Simulation summary

## Na₂CO₃ (C2/m), (001) in-plane biaxial strain of -0.75%
PBE0@PBE results
theoretical band gap: 6.47 eV

## Ag₂InSn (Cmmm), +2% biaxial strain in (010), no Poisson relaxation
r²SCAN+rVV10 results
theoretical band gap: 0.00 eV

## beta-quartz GeO2 (P6222), at 4 GPa
HSE06@PBE results
theoretical band gap: 5.42 eV
experiment: GeO2 (rutile, P42/mnm) at ambient pressure: band gap 4.68 eV

## NbMnCoGa (F-43m)
r2SCAN results
theoretical band gap: 0.19 eV

## PbCd₅S₂Se₄ (Cm)
PBE results
theoretical band gap: 0.76 eV

## WN (P6₃/mmc)
r²SCAN+rVV10 results
theoretical band gap: 0.00 eV

## Sn₂OF₂ (C2/m)
HSE06@PBE results
theoretical band gap: 3.04 eV

## LaAl₃O₆ (R3), keeping the InAl₃O₆ lattice
HSE06@PBE results
theoretical band gap: 6.71 eV